Simulation summary

CH2 on fluorinated α-Al2O3(0001) with 15.3 bridging F/nm², coverage 0.73 per nm², intact by r2SCAN+rVV10 (remark: at best metastable, as a reacted form is lower in r2SCAN+rVV10; a bond of the surface opens) -> energy cost of deforming the surface to its adsorbed geometry 2.97 eV, adsorbate strain energy (distortion/interaction analysis) 0.25 eV, adsorbate-slab interaction energy, excluding deformation energies -3.35 eV, nonlocal vdW term of the adsorption energy -0.16 eV, ΔZPVE upon adsorption 0.29 eV, highest-frequency harmonic mode of the adsorbate 3158 cm-1
Br* on clean Mo(110), coverage 0.89 per nm² by r2SCAN+rVV10 -> energy cost of deforming the surface to its adsorbed geometry 0.08 eV, adsorbate-slab interaction energy, excluding deformation energies -4.32 eV, nonlocal vdW term of the adsorption energy -0.22 eV, ΔZPVE upon adsorption 0.02 eV, highest-frequency harmonic mode of the adsorbate 217 cm-1
W(CO)6 adsorbate on a hydroxylated TiO2(001) anatase surface with a terminal OH coverage of 4.7 per nm², coverage 0.78 per nm², intact by r2SCAN+rVV10 (remark: the real surface's reconstruction is left out) -> energy cost of deforming the surface to its adsorbed geometry 0.01 eV, adsorbate strain energy (distortion/interaction analysis) 0.02 eV, adsorbate-slab interaction energy, excluding deformation energies -0.62 eV, nonlocal vdW term of the adsorption energy -0.39 eV
RuO4 adsorbed on OH-terminated amorphous InGaZnO4 (6.9 OH nm⁻²), coverage 0.86 per nm², intact by r2SCAN+rVV10 (remark: one small patch, and a learned potential made the glass; the surface is metastable, as it has a lower form) -> energy cost of deforming the surface to its adsorbed geometry 0.24 eV, adsorbate strain energy (distortion/interaction analysis) 0.28 eV, adsorbate-slab interaction energy, excluding deformation energies -1.44 eV, nonlocal vdW term of the adsorption energy -0.37 eV, ΔZPVE upon adsorption 0.02 eV, highest-frequency harmonic mode of the adsorbate 972 cm-1
AlCl3 adsorbed on bare amorphous HfO2, coverage 0.84 per nm², intact by r2SCAN+rVV10 (remark: one small patch, and a learned potential made the glass) -> energy cost of deforming the surface to its adsorbed geometry 0.83 eV, adsorbate strain energy (distortion/interaction analysis) 0.90 eV, adsorbate-slab interaction energy, excluding deformation energies -5.44 eV, nonlocal vdW term of the adsorption energy -0.38 eV, ΔZPVE upon adsorption 0.04 eV, highest-frequency harmonic mode of the adsorbate 845 cm-1
Ti(OiPr)4 adsorbed on β-Si3N4(0001) with 6.0 NH2 and 6.0 NH per nm², coverage 0.67 per nm², intact by r2SCAN+rVV10 -> energy cost of deforming the surface to its adsorbed geometry 0.28 eV, adsorbate strain energy (distortion/interaction analysis) 0.59 eV, adsorbate-slab interaction energy, excluding deformation energies -1.99 eV, nonlocal vdW term of the adsorption energy -0.79 eV
SiMe3(NMe2) adsorbed on bare wurtzite ZnO(10-10), coverage 0.75 per nm², intact by r2SCAN+rVV10 -> energy cost of deforming the surface to its adsorbed geometry 0.37 eV, adsorbate strain energy (distortion/interaction analysis) 0.27 eV, adsorbate-slab interaction energy, excluding deformation energies -2.32 eV, nonlocal vdW term of the adsorption energy -0.54 eV
MeCHO adsorbed on Si(100)-(2×1), with one Cl on each dimer atom, coverage 0.85 per nm², intact by r2SCAN+rVV10 (remark: at best metastable, as a reacted form is lower in r2SCAN+rVV10) -> energy cost of deforming the surface to its adsorbed geometry 0.00 eV, adsorbate strain energy (distortion/interaction analysis) 0.00 eV, adsorbate-slab interaction energy, excluding deformation energies -0.22 eV, nonlocal vdW term of the adsorption energy -0.12 eV
InCl3 adsorbed on α-cristobalite SiO2(101) with 2.4 –OSi(CH3)3 and 2.4 –OH per nm², coverage 0.61 per nm², intact by r2SCAN+rVV10 (remark: distant slab atoms move, so it may depend on the cell's size; one of several forms of this termination) -> energy cost of deforming the surface to its adsorbed geometry 0.46 eV, adsorbate strain energy (distortion/interaction analysis) 0.18 eV, adsorbate-slab interaction energy, excluding deformation energies -1.85 eV, nonlocal vdW term of the adsorption energy -0.57 eV, ΔZPVE upon adsorption 0.03 eV, highest-frequency harmonic mode of the adsorbate 375 cm-1
MnCp2 adsorbed on bare Cu(111), coverage 1.14 per nm², intact by r2SCAN+rVV10 -> energy cost of deforming the surface to its adsorbed geometry 0.01 eV, adsorbate strain energy (distortion/interaction analysis) 0.00 eV, adsorbate-slab interaction energy, excluding deformation energies -0.82 eV, nonlocal vdW term of the adsorption energy -0.52 eV
SiMe3Cl adsorbed on bare hexagonal La2O3(0001), coverage 0.83 per nm², intact by r2SCAN+rVV10 (remark: at best metastable, as a reacted form is lower in r2SCAN+rVV10) -> energy cost of deforming the surface to its adsorbed geometry 0.03 eV, adsorbate strain energy (distortion/interaction analysis) 0.18 eV, adsorbate-slab interaction energy, excluding deformation energies -0.79 eV, nonlocal vdW term of the adsorption energy -0.37 eV
CH3 on an otherwise clean W(110) surface, coverage 0.88 per nm², intact by r2SCAN+rVV10 -> energy cost of deforming the surface to its adsorbed geometry 0.06 eV, adsorbate strain energy (distortion/interaction analysis) 0.62 eV, adsorbate-slab interaction energy, excluding deformation energies -3.43 eV, nonlocal vdW term of the adsorption energy -0.21 eV, ΔZPVE upon adsorption 0.10 eV, highest-frequency harmonic mode of the adsorbate 2843 cm-1
AlMe3 adsorbed on GaAs(110), with one OH on each top Ga and one H on each top As, coverage 0.74 per nm², intact by r2SCAN+rVV10 (remark: the surface is metastable, as it has a lower form; at best metastable, as a reacted form is lower in r2SCAN+rVV10) -> energy cost of deforming the surface to its adsorbed geometry 0.25 eV, adsorbate strain energy (distortion/interaction analysis) 0.36 eV, adsorbate-slab interaction energy, excluding deformation energies -2.20 eV, nonlocal vdW term of the adsorption energy -0.31 eV
Hf(OtBu)4 adsorbed on bare β-Mo2N(001), coverage 0.69 per nm², intact by r2SCAN+rVV10 (remark: the surface is metastable, as it has a lower form) -> energy cost of deforming the surface to its adsorbed geometry 0.63 eV, adsorbate strain energy (distortion/interaction analysis) 3.93 eV, adsorbate-slab interaction energy, excluding deformation energies -9.04 eV, nonlocal vdW term of the adsorption energy -2.13 eV
SiMe3(OEt) adsorbed on bare RuO2(110), coverage 0.85 per nm², intact by r2SCAN+rVV10 (remark: the slab's magnetism is unchecked; the slab's magnetism is probably much exaggerated) -> energy cost of deforming the surface to its adsorbed geometry 0.15 eV, adsorbate strain energy (distortion/interaction analysis) 0.55 eV, adsorbate-slab interaction energy, excluding deformation energies -2.73 eV, nonlocal vdW term of the adsorption energy -0.76 eV
B2H6 on 1 ML OH-capped 4H-SiC(0001) (one OH atop each top Si), coverage 1.02 per nm², intact by r2SCAN+rVV10 (remark: an idealized termination) -> energy cost of deforming the surface to its adsorbed geometry 0.01 eV, adsorbate strain energy (distortion/interaction analysis) 0.00 eV, adsorbate-slab interaction energy, excluding deformation energies -0.27 eV, nonlocal vdW term of the adsorption energy -0.17 eV
Sn(NMe2)4 adsorbed on bare Co(0001), coverage 0.68 per nm², intact by r2SCAN+rVV10 (remark: at best metastable, as a reacted form is lower in r2SCAN+rVV10) -> energy cost of deforming the surface to its adsorbed geometry 0.58 eV, adsorbate strain energy (distortion/interaction analysis) 1.58 eV, adsorbate-slab interaction energy, excluding deformation energies -4.63 eV, nonlocal vdW term of the adsorption energy -1.29 eV
GeCl4 adsorbed on Ir(111), with a quarter layer of O in fcc hollows (2×2), coverage 0.98 per nm², intact by r2SCAN+rVV10 (remark: at best metastable, as a reacted form is lower in r2SCAN+rVV10) -> energy cost of deforming the surface to its adsorbed geometry 0.30 eV, adsorbate strain energy (distortion/interaction analysis) 1.59 eV, adsorbate-slab interaction energy, excluding deformation energies -2.76 eV, nonlocal vdW term of the adsorption energy -0.64 eV, ΔZPVE upon adsorption 0.01 eV, highest-frequency harmonic mode of the adsorbate 429 cm-1
Hf(NMe2)4 adsorbed on Ge(100)-(2×1), with one Cl on each dimer atom, coverage 0.78 per nm², intact by r2SCAN+rVV10 (remark: the gap nearly closes, so it's sensitive to the cell and method; at best metastable, as a reacted form is lower in r2SCAN+rVV10) -> energy cost of deforming the surface to its adsorbed geometry 0.01 eV, adsorbate strain energy (distortion/interaction analysis) 0.02 eV, adsorbate-slab interaction energy, excluding deformation energies -0.66 eV, nonlocal vdW term of the adsorption energy -0.46 eV
Hf(OtBu)4 adsorbed on hydroxylated monoclinic ZrO2(-111), with 4.5 bridging OH per nm², coverage 0.56 per nm², intact by r2SCAN+rVV10 (remark: a bond of the surface opens) -> energy cost of deforming the surface to its adsorbed geometry 1.74 eV, adsorbate strain energy (distortion/interaction analysis) 3.20 eV, adsorbate-slab interaction energy, excluding deformation energies -7.76 eV, nonlocal vdW term of the adsorption energy -1.41 eV
TiCl4 adsorbed on AlN(0001) with 3/4 ML F (three F per four top Al atoms), coverage 1.00 per nm², intact by r2SCAN+rVV10 (remark: the slab has an unscreened polarization field; a bond of the surface opens) -> energy cost of deforming the surface to its adsorbed geometry 1.56 eV, adsorbate strain energy (distortion/interaction analysis) 1.60 eV, adsorbate-slab interaction energy, excluding deformation energies -5.91 eV, nonlocal vdW term of the adsorption energy -0.48 eV, ΔZPVE upon adsorption 0.04 eV, highest-frequency harmonic mode of the adsorbate 492 cm-1
atomic F adsorbed on Ru(0001), with a quarter layer of O in hcp hollows (2×2), coverage 0.99 per nm² by r2SCAN+rVV10 -> energy cost of deforming the surface to its adsorbed geometry 0.03 eV, adsorbate-slab interaction energy, excluding deformation energies -4.11 eV, nonlocal vdW term of the adsorption energy -0.10 eV, ΔZPVE upon adsorption 0.05 eV, highest-frequency harmonic mode of the adsorbate 556 cm-1
GaCl3 adsorbed on a free monolayer of MoS2, coverage 0.72 per nm², intact by r2SCAN+rVV10 -> energy cost of deforming the surface to its adsorbed geometry 0.02 eV, adsorbate strain energy (distortion/interaction analysis) 0.25 eV, adsorbate-slab interaction energy, excluding deformation energies -0.93 eV, nonlocal vdW term of the adsorption energy -0.37 eV, ΔZPVE upon adsorption 0.02 eV, highest-frequency harmonic mode of the adsorbate 428 cm-1
N2O adsorbed on bare cubic TaN(100), distorted, coverage 0.65 per nm², intact by r2SCAN+rVV10 (remark: the thin slab distorts; the surface is metastable, as it has a lower form; at best metastable, as a reacted form is lower in r2SCAN+rVV10) -> energy cost of deforming the surface to its adsorbed geometry 2.75 eV, adsorbate strain energy (distortion/interaction analysis) 5.13 eV, adsorbate-slab interaction energy, excluding deformation energies -9.87 eV, nonlocal vdW term of the adsorption energy -0.19 eV, ΔZPVE upon adsorption -0.04 eV, highest-frequency harmonic mode of the adsorbate 941 cm-1
RuCp2 adsorbed on bare CoSi2(111), ending in a Si-Co-Si trilayer, coverage 0.91 per nm², intact by r2SCAN+rVV10 -> energy cost of deforming the surface to its adsorbed geometry 0.00 eV, adsorbate strain energy (distortion/interaction analysis) 0.04 eV, adsorbate-slab interaction energy, excluding deformation energies -0.67 eV, nonlocal vdW term of the adsorption energy -0.47 eV
adsorbed MoF6 on clean RuAl(110), coverage 1.00 per nm², intact by r2SCAN+rVV10 (remark: partly dissociated, with a bond stretched by over 18%; at best metastable, as a reacted form is lower in r2SCAN+rVV10) -> energy cost of deforming the surface to its adsorbed geometry 0.82 eV, adsorbate strain energy (distortion/interaction analysis) 6.94 eV, adsorbate-slab interaction energy, excluding deformation energies -11.01 eV, nonlocal vdW term of the adsorption energy -0.55 eV
HF adsorbate on bixbyite In2O3(111) bearing 3.4 bridging F per nm² from fluorination, coverage 0.56 per nm², intact by r2SCAN+rVV10 (remark: partly dissociated, with a bond stretched by over 18%; at best metastable, as a reacted form is lower in r2SCAN+rVV10; a bond of the surface opens) -> energy cost of deforming the surface to its adsorbed geometry 0.95 eV, adsorbate strain energy (distortion/interaction analysis) 1.11 eV, adsorbate-slab interaction energy, excluding deformation energies -3.22 eV, nonlocal vdW term of the adsorption energy -0.09 eV, ΔZPVE upon adsorption 0.05 eV, highest-frequency harmonic mode of the adsorbate 1620 cm-1
ZrCl4 adsorbed on the hydrogen-terminated Si0.5Ge0.5(100) surface with a (2×1) dimer reconstruction and a single H on each dimer atom, coverage 0.82 per nm², intact by r2SCAN+rVV10 (remark: one random arrangement of the alloy) -> energy cost of deforming the surface to its adsorbed geometry 0.03 eV, adsorbate strain energy (distortion/interaction analysis) 0.10 eV, adsorbate-slab interaction energy, excluding deformation energies -0.65 eV, nonlocal vdW term of the adsorption energy -0.38 eV, ΔZPVE upon adsorption 0.01 eV, highest-frequency harmonic mode of the adsorbate 412 cm-1
SiMe3(OH) adsorbed on TiN(111), with a full layer of NH in the places of the next N, coverage 1.08 per nm², intact by r2SCAN+rVV10 (remark: an idealized termination) -> energy cost of deforming the surface to its adsorbed geometry 0.06 eV, adsorbate strain energy (distortion/interaction analysis) 0.01 eV, adsorbate-slab interaction energy, excluding deformation energies -0.72 eV, nonlocal vdW term of the adsorption energy -0.35 eV
SiCl4 adsorbed on graphite(0001), coverage 0.77 per nm², intact by r2SCAN+rVV10 -> energy cost of deforming the surface to its adsorbed geometry 0.00 eV, adsorbate strain energy (distortion/interaction analysis) 0.00 eV, adsorbate-slab interaction energy, excluding deformation energies -0.43 eV, nonlocal vdW term of the adsorption energy -0.32 eV, ΔZPVE upon adsorption 0.01 eV, highest-frequency harmonic mode of the adsorbate 614 cm-1